Simulation summary

We ran r²SCAN with HSE06 band edges on a F atom occupying an O lattice site in Mg6GeO8 (space group Fm-3m) (24e site (0.23, 0, 0)) and found that its trap level E_t − E_v (+/-) is 5.23 eV and its trap depth E_c − E_t (+/-) is 0.95 eV.